Calculated properties

When the (001) surface of Sc2InN3 (space group Pmmn) (9.6 Å film) is calculated with r2SCAN meta-GGA, the mean distance to the nearest neighbour is 2.200 Å, the distance between the film's outermost nuclei is 7.865 Å and the shortest distance between two atoms is 2.136 Å.
We ran r2SCAN meta-GGA on the (11-20) surface of ZrAgAl (space group P-6m2) (6.7 Å film) and found that its work function is 4.24 eV.
We ran DFT (PBEsol) on Mg3Y4Bi (space group R-3m) and found that its elastic constant C33 is 109.3 GPa, its elastic constant C44 is 20.68 GPa, its Poisson's ratio (Hill average) is 0.294, its longitudinal speed of sound in a polycrystal is 3.994 km/s, its transverse speed of sound in a polycrystal is 2.156 km/s and its elastic Debye temperature is 240.3 K.
We ran DFT-LDA on Au3Ba2MgZn4 (space group #115) and found that its density of states within about 0.4 eV of the Fermi level is 0.522 states/eV per atom.
When HgS3Te2Zn4 (space group #8) is calculated with HSE06 hybrid DFT, the computed widest gap near the Fermi level is 1.682 eV and the computed gap between filled and empty levels is 1.682 eV.
When Bi_I^{×} in a sheet of Bi2BrIO2 (supercell of 24 atoms) is calculated with DFT-LDA (remark: doubtful: the moment doesn't fit the electron count, so bands are partly filled on this k-mesh), the net spin moment of the cell is 0.667 μB and the largest spin moment on one atom is 0.302 μB.
We ran B3PW91 on Cd3Se4TeZn2 (space group #160) and found that its computed widest gap near the Fermi level is 1.036 eV and its computed gap between filled and empty levels is 1.036 eV.
We ran r2SCAN meta-GGA on CsRbCd2As2 (space group P4mm) and found that its bulk modulus is 22 GPa.
We ran SevenNet-l3i5 (machine-learned potential) on the (111) surface of CrRh3 (space group Pm-3m) (8.6 Å film) and found that its surface energy is 1.91 J/m².
We ran MS2 on the (10-11) surface plane of calcium nitride (Ca3N2) (space group #164) (slab thickness = 8.9 Å) and found that its electron affinity is 1.57 eV.
We ran r2SCAN meta-GGA on V_Cs^{×} (site 2 of 2) in Br5Cs3Li2 (space group #44) (supercell size: 30 atoms, reference: pure elements) and found that its formation energy is 5.11 eV.
We ran MS0 on AsBiGa2 (space group #122) and found that its formation energy is -0.14 eV per atom.